Q: What does r2SCAN give for CsCl-type SrCd(110) (slab thickness = 8.4 Å)?
A: The work function is 2.83 eV.

Task: estimate the PET-MAD-S 1.6 (machine-learned potential) result for orthorhombic lead dichloride(010) (slab thickness = 4.5 Å).
Answer: surface energy 0.11 J/m2

Task: estimate the PBEsol result for a neutral vacant Ir site in RuIrO4 (Cmmm, no. 65) (-1.5% equibiaxial strain parallel to (100) ({110} of the underlying tetragonal lattice), 24-atom simulation cell, pure elements as reservoirs).
Answer: formation energy 2.71 eV

Q: What does PBE give for hcp hafnium(10-10) (slab thickness = 11.0 Å)?
A: The work function is 3.90 eV.
In the lab, Hf (P63/mmc) shows a work function of 3.9 eV (commercially pure, 0.2-3% Zr).